Simulation summary

Within r2SCAN meta-GGA, Y3Pa3Ge2Si9 (Pmm2) is found to have a ΔHf of -0.60 eV atom⁻¹.
Sr3BiN (Pm-3m) was studied in r2SCAN+rVV10, where its ΔHf equals -1.11 eV atom⁻¹.
Within HSE06 hybrid DFT, gallium orthoarsenate (GaAsO4) (I-4) is found to have a ΔHf of -1.58 eV atom⁻¹. In experiments on GaAsO4 (P3121), the formation enthalpy is -240.6 kcal/mol (298 K).
Within r2SCAN meta-GGA, strontium orthostannate (Sr2SnO4) (P42/ncm) is found to have a mean atomic volume of 14.9 Å3/atom.